Calculated properties

Crystal & Space group & Case & Method & Remark & net magnetization [μB per atom] \\
\hline
NaLiCuF6 & P-31c & - & DFT-PBEsol & - & 0.11 \\
trigonal MnAs$_{2}$O$_{6}$ & P-31m & all spins aligned parallel & LDA (VWN)+U & - & 0.56 \\
triclinic C$_{12}$H$_{10}$CuN$_{12}$ & P-1 & (001) in-plane biaxial strain of +1.5%, no out-of-plane cell relaxation & r2SCAN+D3(BJ) & - & 0.03 \\
rhombohedral IrTiO$_{3}$ & R-3m & - & PBEsol+U & - & 0.16 \\
trigonal ZnCoSr$_{2}$O$_{2}$S$_{2}$ & P3m1 & - & PBE0 & - & 0.38 \\
rhombohedral CuMg$_{7}$O$_{8}$ & R-3m & - & DFT-r2SCAN & - & 0.06 \\
HfMnCoSn & F-43m & on the lattice of TiMnCoSn & r2SCAN+rVV10 & doubtful: the run may have ended in a false, metastable or unconverged electronic or spin state & 0.87 \\
monoclinic RhLi$_{5}$O$_{4}$ & C2/m & - & TM & - & 0.20 \\
orthorhombic NiCoMnV & Pmmm & - & DFT-PBEsol & doubtful & 0.39 \\
IrCo2Cu2Al & Imm2 & at 12 GPa & DFT-r2SCAN & - & 0.62 \\
tetragonal Ga$_{2}$CoMgCa & P4/mmm & - & DFT-r2SCAN & - & 0.23 \\
trigonal Ni$_{2}$Pt$_{7}$ & P-31m & ferromagnetic & MS-PBEl & - & 0.41 \\
Sm2NiZnO6 & C2/m & - & DFT-HSE06 & - & 1.00 \\
Yb2Eu2Bi2O & I4/mmm & - & rMS-RPBEl & 4f moments left out & 2.00 \\
triclinic C$_{6}$H$_{16}$CoN$_{10}$O$_{8}$ & P-1 & +2.4% equibiaxial strain in (001) & r2SCAN+rVV10 & - & 0.07 \\
trigonal Gd$_{2}$CN$_{2}$O$_{2}$ & P-3m1 & -1.6% equibiaxial strain in (0001) & DFT-HSE06 & - & 2.00 \\